Task: estimate the VASP (PBEsol with hybrid band edges) result for aluminum-doped 4H-SiC with a doping concentration of 10^18.5 cm⁻³, grown at 2030 °C, an anion share of 1 and a hydrogen pressure of 10^−1 bar (remark: hydrogen from H2 or its compound with the anion, whichever gives it the lower chemical potential).
Answer: log10 of the hole concentration in cm⁻³ 16.24, log10 of the compensating charge density in cm⁻³ 14.78 and dopant supersaturation -1.27 eV